First-principles data

a-InZnO (In:Zn = 5:1), O atom (bonded to 2 In and 1 Zn at 1.94 to 2.08 Å), no defects, quench #3 | LAK on r2SCAN geometries (remark: such values missed their lab check; a learned potential made the glass) | C_Q(¹⁷O) 3.69 MHz
a-GaZnO (Ga:Zn = 1:1), O atom (bonded to 1 Ga and 2 Zn at 1.81 to 1.93 Å), no defects, quench #4 | r2SCAN with semicore states (remark: such values missed their lab check; a learned potential made the glass) | C_Q(¹⁷O) 5.00 MHz
amorphous In-Ga-Zn oxide (In:Ga:Zn = 4:1:1), O atom (bonded to 3 In; 2.81 Å from the defect) at an O vacancy holding one H (charge -1; as H on metal; the missing O was bonded to 3 In; nearest metals In at 2.0 Å, In at 2.1 Å, In at 2.3 Å, In at 3.1 Å and In at 3.3 Å) | r2SCAN (remark: such values missed their lab check; a learned potential made the glass; metals trap two of the electrons, and in HSE06 such forms are almost never as stable as charge +1; includes a lasting rearrangement of the glass) | C_Q(¹⁷O) 4.67 MHz | quadrupolar asymmetry parameter ηQ 0.45
amorphous-phase Ga₂O₃, O atom (bonded to 3 Ga at 1.83 to 1.91 Å) (the 2nd highest in coupling of 5 such), no defects, quench #5 | r2SCAN with semicore states (remark: such values missed their lab check; a learned potential made the glass) | C_Q(¹⁷O) 6.22 MHz
amorphous mixed oxide of indium, gallium and zinc in the atomic proportions 1:3:6, O atom (bonded to 3 In; to 3 In and 1 Zn without the defect; 3.19 Å from the defect) at interstitial H (charge +1; as a hydroxyl; nearest metals Zn at 2.3 Å, Zn at 2.4 Å, Zn at 2.5 Å, Zn at 2.6 Å and In at 2.8 Å) | HSE06 on r2SCAN geometries (remark: such values missed their lab check; a learned potential made the glass; includes a lasting rearrangement of the glass) | C_Q(¹⁷O) 4.94 MHz
a-GaZnO (Ga:Zn = 1:2), O atom (bonded to 1 Ga and 2 Zn; 3.36 Å from the defect) at interstitial H (charge -1; as a hydroxyl; nearest metals Zn at 2.4 Å, Zn at 2.4 Å, Zn at 2.4 Å, Zn at 2.7 Å and Ga at 2.9 Å) | HSE06 on r2SCAN geometries (remark: such values missed their lab check; a learned potential made the glass; it may ionize in a larger cell; metals trap two of the electrons, and in HSE06 such forms are almost never as stable as charge +1; includes a lasting rearrangement of the glass) | C_Q(¹⁷O) 5.29 MHz
amorphous mixed oxide of indium, gallium and zinc in the atomic proportions 2:1:3, O atom (bonded to 3 In; to 3 In and 1 Zn without the defect; 1.99 Å from the defect) at interstitial H (charge +1; as a hydroxyl; nearest metals Ga at 2.4 Å, In at 2.5 Å, Zn at 2.6 Å, Zn at 2.7 Å and In at 3.2 Å) | HSE06 on r2SCAN geometries (remark: such values missed their lab check; a learned potential made the glass; includes a lasting rearrangement of the glass) | C_Q(¹⁷O) 3.51 MHz
a-InGaO (In:Ga = 2:1), O atom (bonded to 2 In and 2 Ga; 3.36 Å from the defect) at an O vacancy holding two H (charge +2; as one H on metal and a hydroxyl; the missing O was bonded to 2 In and 2 Ga; nearest metals Ga at 1.9 Å, In at 2.2 Å, In at 2.3 Å, Ga at 3.3 Å and Ga at 3.5 Å) | HSE06 on r2SCAN geometries (remark: such values missed their lab check; a learned potential made the glass) | C_Q(¹⁷O) -3.62 MHz
amorphous In-Zn oxide (In:Zn = 2:1), O atom (bonded to 3 In; 3.64 Å from the defect) at an O vacancy with one H 2.5 Å away (charge -1; as H on metal; the missing O was bonded to 4 In; the metals nearest to the vacant site are In at 1.6 Å, In at 1.9 Å, In at 2.4 Å, In at 2.6 Å and Zn at 3.6 Å) | HSE06 on r2SCAN geometries (remark: such values missed their lab check; a learned potential made the glass; it may ionize in a larger cell; metals trap two of the electrons, and in HSE06 such forms are almost never as stable as charge +1) | C_Q(¹⁷O) 5.85 MHz
a-InGaO (In:Ga = 1:5), O atom (bonded to 3 Ga; 2.56 Å from the defect) at an O vacancy holding one H (charge -1; as H on metal; the missing O was bonded to 3 Ga; nearest metals Ga at 1.8 Å, Ga at 1.8 Å, Ga at 2.0 Å, Ga at 3.3 Å and Ga at 3.6 Å) | r2SCAN (remark: such values missed their lab check; a learned potential made the glass; metals trap two of the electrons, and in HSE06 such forms are almost never as stable as charge +1) | C_Q(¹⁷O) 5.71 MHz | quadrupolar asymmetry parameter ηQ 0.28
low-density amorphous InGaZnO₄ (4.75 g/cm³), O atom (bonded to 1 In and 3 Zn; 3.33 Å from the defect) at an O vacancy (charge +2; the missing O was bonded to 1 In and 3 Zn; nearest metals Zn at 2.0 Å, Zn at 2.5 Å, In at 2.5 Å, Zn at 2.9 Å and Zn at 3.2 Å) | LAK on r2SCAN geometries (remark: such values missed their lab check; a learned potential made the glass) | C_Q(¹⁷O) -1.35 MHz
a-InGaO (In:Ga = 3:1), O atom (bonded to 4 In; 3.31 Å from the defect) at an O vacancy holding two H (charge 0; as two H on metals; the missing O was bonded to 3 In and 1 Ga; nearest metals Ga at 2.1 Å, In at 2.2 Å, In at 2.2 Å, In at 2.3 Å and In at 3.6 Å) | LAK on r2SCAN geometries (remark: such values missed their lab check; a learned potential made the glass) | C_Q(¹⁷O) 2.45 MHz
amorphous mixed oxide of indium, gallium and zinc in the atomic proportions 1:1:2, O atom (bonded to 2 In and 2 Zn; 3.87 Å from the defect) at interstitial H (charge +1; as a hydroxyl; nearest metals Zn at 2.4 Å, Zn at 2.6 Å, Zn at 2.8 Å, Ga at 2.9 Å and In at 3.0 Å) | HSE06 on r2SCAN geometries (remark: such values missed their lab check; a learned potential made the glass; includes a lasting rearrangement of the glass) | C_Q(¹⁷O) -1.90 MHz
amorphous In-Zn oxide (In:Zn = 1:1), O atom (bonded to 1 In and 3 Zn at 1.93 to 2.12 Å), defect-free, quenched sample 6 | r2SCAN with semicore states (remark: such values missed their lab check; a learned potential made the glass) | C_Q(¹⁷O) -2.65 MHz
a-InGaO (In:Ga = 1:2), O atom (bonded to 2 In and 1 Ga; 3.10 Å from the defect) at an O vacancy with one H 3.4 Å away (charge +1; as H on metal; the missing O was bonded to 1 In and 3 Ga; the metals nearest to the vacant site are Ga at 1.8 Å, Ga at 2.0 Å, Ga at 2.2 Å, In at 2.7 Å and Ga at 3.3 Å) | LAK on r2SCAN geometries (remark: such values missed their lab check; a learned potential made the glass) | C_Q(¹⁷O) 3.46 MHz
amorphous In-Ga-Zn oxide (In:Ga:Zn = 1:2:1), O atom (bonded to 3 Ga and 1 Zn; 3.06 Å from the defect) at an O vacancy (charge +2; the missing O was bonded to 2 Ga and 1 Zn; nearest metals Ga at 2.5 Å, Zn at 2.7 Å, Ga at 2.7 Å, Ga at 2.9 Å and Ga at 3.1 Å) | HSE06 on r2SCAN geometries (remark: such values missed their lab check; a learned potential made the glass) | C_Q(¹⁷O) 3.14 MHz
amorphous In-Ga-Zn oxide (In:Ga:Zn = 10:1:1), O atom (bonded to 3 In and 1 Ga; 2.88 Å from the defect) at an O vacancy (charge 0; the missing O was bonded to 3 In and 1 Ga; nearest metals Ga at 1.5 Å, In at 2.2 Å, In at 2.2 Å, In at 2.8 Å and In at 3.6 Å) | HSE06 on r2SCAN geometries (remark: such values missed their lab check; a learned potential made the glass; the structure isn't a minimum in HSE06; includes a lasting rearrangement of the glass) | C_Q(¹⁷O) -2.45 MHz
amorphous mixed oxide of indium, gallium and zinc in the atomic proportions 2:3:1, O atom (bonded to 2 Ga; to 2 Ga and 1 Zn without the defect; 2.53 Å from the defect) at an O vacancy with one H 2.0 Å away (charge -1; as H on metal; the missing O was bonded to 1 In and 2 Ga; the metals nearest to the vacant site are In at 1.5 Å, Ga at 2.0 Å, Ga at 2.6 Å, Zn at 3.3 Å and Ga at 3.4 Å) | HSE06 on r2SCAN geometries (remark: such values missed their lab check; a learned potential made the glass; it may ionize in a larger cell; metals trap two of the electrons, and in HSE06 such forms are almost never as stable as charge +1; the sign means little, as η is near 1) | C_Q(¹⁷O) 4.55 MHz
amorphous mixed oxide of indium, gallium and zinc in the atomic proportions 3:1:1, O atom (bonded to 1 In, 2 Ga and 1 Zn; 2.73 Å from the defect) at an O vacancy holding one H (charge +1; as H on metal; the missing O was bonded to 2 In, 1 Ga and 1 Zn; nearest metals Ga at 1.7 Å, In at 2.2 Å, In at 2.3 Å, Zn at 2.7 Å and Ga at 3.2 Å) | LAK on r2SCAN geometries (remark: such values missed their lab check; a learned potential made the glass; includes a lasting rearrangement of the glass) | C_Q(¹⁷O) -3.82 MHz
amorphous In-Ga-Zn oxide (In:Ga:Zn = 3:2:1), O atom (bonded to 1 In, 1 Ga and 2 Zn; 3.82 Å from the defect) at interstitial H (charge -1; as a hydroxyl; nearest metals Ga at 2.5 Å, In at 2.7 Å, In at 2.9 Å, In at 2.9 Å and In at 3.0 Å) | LAK on r2SCAN geometries (remark: such values missed their lab check; a learned potential made the glass; it may ionize in a larger cell; metals trap two of the electrons, and in HSE06 such forms are almost never as stable as charge +1; includes a lasting rearrangement of the glass) | C_Q(¹⁷O) -2.09 MHz
a-GaZnO (Ga:Zn = 1:5), O atom (bonded to 4 Zn; 3.93 Å from the defect) at interstitial H (charge -1; as a hydroxyl; nearest metals Zn at 2.3 Å, Zn at 2.4 Å, Zn at 2.5 Å, Ga at 2.5 Å and Zn at 2.7 Å) | HSE06 on r2SCAN geometries (remark: such values missed their lab check; a learned potential made the glass; metals trap two of the electrons, and in HSE06 such forms are almost never as stable as charge +1; includes a lasting rearrangement of the glass) | C_Q(¹⁷O) -1.84 MHz
amorphous mixed oxide of indium, gallium and zinc in the atomic proportions 1:4:1, O atom (bonded to 2 Ga and 1 Zn; 3.29 Å from the defect) at interstitial H (charge -1; as H on metal; nearest metals Ga at 1.6 Å, Zn at 1.8 Å, Ga at 2.8 Å, Ga at 2.9 Å and Ga at 3.0 Å) | LAK on r2SCAN geometries (remark: such values missed their lab check; a learned potential made the glass; usually not the lowest form at this charge) | C_Q(¹⁷O) 4.57 MHz
a-InZnO (In:Zn = 1:2), O atom (bonded to 1 In and 3 Zn; 3.60 Å from the defect) at interstitial H (charge -1; as a hydroxyl; nearest metals Zn at 2.2 Å, Zn at 2.4 Å, Zn at 2.5 Å, In at 2.7 Å and In at 2.7 Å) | r2SCAN (remark: such values missed their lab check; a learned potential made the glass; metals trap two of the electrons, and in HSE06 such forms are almost never as stable as charge +1; includes a lasting rearrangement of the glass) | C_Q(¹⁷O) -1.79 MHz | quadrupolar asymmetry parameter ηQ 0.71
a-GaZnO (Ga:Zn = 5:1), O atom (neighbours Ga at 1.83 Å (which has 4 O), Ga at 1.91 Å (4 O), Zn at 1.99 Å (4 O); 2.49 Å from the defect) at interstitial H (charge -1; as H on metal; nearest metals Ga at 1.6 Å, Ga at 2.3 Å, Ga at 2.8 Å, Ga at 2.9 Å and Zn at 3.0 Å) | r2SCAN (remark: such values missed their lab check; a learned potential made the glass; usually not the lowest form at this charge) | C_Q(¹⁷O) 6.08 MHz | quadrupolar asymmetry parameter ηQ 0.73
amorphous mixed oxide of indium, gallium and zinc in the atomic proportions 2:1:2, O atom (bonded to 1 Ga and 2 Zn; to 1 In, 1 Ga and 1 Zn without the defect; 3.29 Å from the defect) at interstitial H (charge -1; as a hydroxyl; nearest metals Zn at 2.4 Å, In at 2.5 Å, Zn at 2.7 Å, In at 2.9 Å and In at 3.0 Å) | r2SCAN (remark: such values missed their lab check; a learned potential made the glass; it may ionize in a larger cell; metals trap two of the electrons, and in HSE06 such forms are almost never as stable as charge +1) | C_Q(¹⁷O) 5.02 MHz | quadrupolar asymmetry parameter ηQ 0.24
amorphous In-Ga-Zn oxide (In:Ga:Zn = 5:1:6), O atom (bonded to 3 In; 3.53 Å from the defect) at interstitial H (charge -1; as H on metal; nearest metals Zn at 1.6 Å, In at 2.0 Å, In at 3.3 Å, In at 3.3 Å and Zn at 3.4 Å) | HSE06 on r2SCAN geometries (remark: such values missed their lab check; a learned potential made the glass; usually not the lowest form at this charge) | C_Q(¹⁷O) 5.62 MHz
a-InGaO (In:Ga = 1:1), O atom (bonded to 3 Ga; 2.91 Å from the defect) at interstitial H (charge -1; as a hydroxyl; nearest metals Ga at 2.3 Å, Ga at 2.6 Å, In at 2.6 Å, Ga at 2.7 Å and In at 2.7 Å) | HSE06 on r2SCAN geometries (remark: such values missed their lab check; a learned potential made the glass; metals trap two of the electrons, and in HSE06 such forms are almost never as stable as charge +1; includes a lasting rearrangement of the glass) | C_Q(¹⁷O) 5.75 MHz
amorphous Ga-Zn oxide (Ga:Zn = 2:1), O atom (neighbours Ga at 1.83 Å (which has 4 O), Ga at 1.85 Å (5 O), Ga at 1.98 Å (4 O); 2.53 Å from the defect) at interstitial H (charge -1; as H on metal; nearest metals Ga at 1.6 Å, Ga at 2.5 Å, Zn at 2.6 Å, Ga at 2.9 Å and Ga at 3.1 Å) | LAK on r2SCAN geometries (remark: such values missed their lab check; a learned potential made the glass; usually not the lowest form at this charge) | C_Q(¹⁷O) 5.73 MHz | quadrupolar asymmetry parameter ηQ 0.55
amorphous mixed oxide of indium, gallium and zinc in the atomic proportions 2:1:1, O atom (bonded to 1 Ga and 2 Zn; 3.57 Å from the defect) at interstitial H (charge -1; as a hydroxyl; nearest metals Zn at 2.4 Å, Zn at 2.4 Å, Ga at 2.8 Å, In at 2.9 Å and Ga at 3.0 Å) | HSE06 on r2SCAN geometries (remark: such values missed their lab check; a learned potential made the glass; it may ionize in a larger cell; metals trap two of the electrons, and in HSE06 such forms are almost never as stable as charge +1) | C_Q(¹⁷O) 4.08 MHz
amorphous In-Ga-Zn oxide (In:Ga:Zn = 1:3:2), O atom (bonded to 2 Ga and 1 Zn; 3.84 Å from the defect) at an O vacancy (charge 0; the missing O was bonded to 1 In and 2 Ga; nearest metals Ga at 1.8 Å, In at 1.8 Å, Ga at 2.8 Å, Ga at 3.3 Å and Zn at 3.3 Å) | r2SCAN (remark: such values missed their lab check; a learned potential made the glass) | C_Q(¹⁷O) 5.28 MHz | quadrupolar asymmetry parameter ηQ 0.19
amorphous mixed oxide of indium, gallium and zinc in the atomic proportions 5:1:3, O atom (bonded to 4 In at 2.11 to 2.28 Å), no defects, quench #5 | LAK on r2SCAN geometries (remark: such values missed their lab check; a learned potential made the glass) | C_Q(¹⁷O) 1.86 MHz
a-InZnO (In:Zn = 1:5), O atom (bonded to 1 In and 4 Zn at 1.93 to 2.33 Å), no defects, quench #3 | LAK on r2SCAN geometries (remark: such values missed their lab check; a learned potential made the glass) | C_Q(¹⁷O) -1.57 MHz